First-principles data

Q: What does r2SCAN+rVV10 give for the reaction Cl* + H* → HCl(g) (recombinative desorption) at two bonded surface atoms (Ge-Cl and Ge-H) on H/Si(110) surface, H-covered everywhere but the reaction site (1.25 nm² cell)?
A: The transition-state interatomic distance of the Cl–H bond made in the reaction is 1.45 angstrom, the d(Ge–H) at the TS (bond cleaved) is 2.03 angstrom, the d(Ge–Cl) at the TS (bond cleaved) is 2.60 angstrom and the lower limit of the transition-state imaginary frequency is 247 cm⁻¹.